Computed values

When K2AgVTe4 [Fddd] is calculated with GGA-PBEsol, the E$_{f}$ is -0.53 eV per atom.
When InBeP [P4/nmm] is calculated with GGA-PBE, the E$_{f}$ is -0.12 eV per atom.
When WCr$_{2}$B$_{3}$ [Amm2] is calculated with GGA-PBE, the E$_{f}$ is -0.46 eV per atom.
When Ti$_{3}$AlB$_{2}$ [P6$_{3}$/mmc] is calculated with PET-MAD-S 1.6 (machine-learned potential), the E$_{f}$ is -0.38 eV per atom.
When FeNiCdPb [P4mm] is calculated with PET-OMat-S (machine-learned potential), the E$_{f}$ is 0.40 eV per atom.
We ran PBE+U on TlMnSnF7 [Cmcm] and found that its E$_{f}$ is -2.74 eV per atom.
We ran rev-vdW-DF2 on Cd$_{2}$TeSe [P4mm] and found that its E$_{f}$ is -0.35 eV per atom.
We ran GGA-PBE on TaSbSe$_{5}$ [I4mm] and found that its E$_{f}$ is 0.04 eV per atom.